Computed values

When LiMgSc₈Cd₂Zn₄ [#10] is calculated with DFT-r2SCAN, the mean distance from the Cd site to its 8 nearest neighbours is 2.972 Å.